Calculated properties

[r2SCAN+rVV10] OH-terminated SiO₂(101) (α-cristobalite, single silanols, 4.9 OH nm⁻²), etch step (*O)3TiF + HF(g) → (*O)2TiF2···*OH (HF adding across the Ti-O back bond; Ti in place of the reacting Si atom), 1.63 nm² cell (remark: this method missed its lab check on barriers): activation barrier (from the adsorbed state) = 0.32 eV, transition-state energy (relative to the separated reactants) = -0.19 eV, reverse barrier = 0.43 eV, overall barrier (largest rise from any state to a later one) = 0.32 eV
[HSE06-D3(BJ)//r2SCAN+rVV10] (0001) surface of β-Si₃N₄ terminated by NH₂ (6.0 nm⁻²) and NH (6.0 nm⁻²), etch step (*N)2(*NH)Si(OH) + HCOOH(g) → (*N)(*NH)Si(OCHO)(OH) + *NH (HCOOH breaking the Si-N back bond (to *N)), 1.50 nm² cell (remark: r2SCAN+rVV10 missed its lab check on barriers; a higher saddle may lie on the way): activation barrier (from the adsorbed state) = 1.92 eV, transition-state energy (relative to the separated reactants) = 1.24 eV, reverse barrier (from an intermediate) = 0.18 eV, overall barrier (largest rise from any state to a later one) = 1.92 eV